Calculated properties

formula & system & theory & remark & result \\
\hline
O vacancy with added N near the amorphous Al2O3/amorphous InGaZnO4 interface & 2.0 Å into the amorphous Al2O3 from interface 2 & DFT-HSE06 & one site in one model; a lower structure may be missing; the passivant doesn't stay bonded at the defect; includes a wider rearrangement of the stack; an unsure charge correction; not checked against measurements & binding energy E_b referenced to an isolated N atom, positive for a bound state, for the Fermi level at the valence band maximum of amorphous InGaZnO4 5.53 eV \\
O vacancy plus N close to the interface between orthorhombic-phase Hf0.5Zr0.5O2(100) and amorphous Al2O3 & 0.7 Å into the amorphous Al2O3 from interface 1 & DFT-r2SCAN & one site in one model; a lower structure may be missing; not checked against measurements & binding energy (positive if bound) relative to a free N atom (Fermi level at mid-gap of orthorhombic Hf0.5Zr0.5O2) 3.29 eV \\